1. N$_2$* → 2 N* on Si-precovered Mo(110) (16.9 Si/nm²), A = 1.12 nm²: RPBE//rev-vdW-DF2 (remark: not checked against measurements) reaction energy (each species adsorbed separately) -0.86 eV
2. gas-phase ion-pair formation e⁻ + Si(nBu)F3 → Si(nBu)F2⁺ + F⁻ + e⁻: r2SCAN-D4//ωB97X-D3(BJ) (remark: not checked against measurements) thermochemical threshold energy at 0 K 10.61 eV
3. substitutional Cl at a site 2.1 Å below the Ru(0001) surface: rev-vdW-DF2 (remark: this method missed its lab check on pure metals) substitution energy (Cl taken from gaseous HCl minus ½ H2, Ru returned to solid Ru) 4.28 eV, segregation energy (from the like site 4.2 Å deep, negative if this site is favored) 0.02 eV
4. gas-phase dissociative electron attachment e⁻ + AsH(NMe2) → As(NMe2) + H⁻: CCSD(T)//ωB97X-D3(BJ) (remark: not checked against measurements; a ground state's spin is unsure) thermochemical threshold energy at 0 K 2.19 eV